We ran r2SCAN + spin-orbit coupling on electrons in BaCaSn [Pnma] (remark: The undoped crystal's own electrons and holes change the coefficient by 10 μV/K or more up to 10¹⁸ per cm³ at 600 K and up to 10¹⁹ at 900 K, and the second set's often at heavier doping and lower temperature too. Those values hang on the gap, and on giving electrons and holes the same relaxation time. r2SCAN usually makes a gap too narrow. HSE06 gives these bands a gap of 0.57 eV) and found that its 600 K Seebeck coefficient when doped to 1e+18 carriers per cubic centimeter is -354 uV/K, its 600 K Seebeck coefficient when doped to 1e+19 carriers per cubic centimeter is -275 uV/K, its 600 K Seebeck coefficient when doped to 1e+20 carriers per cubic centimeter is -123 uV/K and its 600 K Seebeck coefficient when doped to 1e+21 carriers per cubic centimeter is -72 uV/K.

We ran r2SCAN + spin-orbit coupling on antiperovskite Dy3AlC (remark: The undoped crystal's own electrons and holes change the coefficient by 10 μV/K or more up to 10²⁰ per cm³ at 300 K, up to 10²¹ at 600 K and up to 10²¹ at 900 K, and the second set's often at heavier doping and lower temperature too. Those values, of which some even have their sign reversed, hang on the overlap, and on giving electrons and holes the same relaxation time. r2SCAN can close a real gap. In the DFT code and without spin-orbit coupling, HSE06 gives these bands no gap) and found that its S_undoped(300 K) is -30 uV/K, its S_undoped(600 K) is -21 uV/K and its S_undoped(900 K) is -18 uV/K.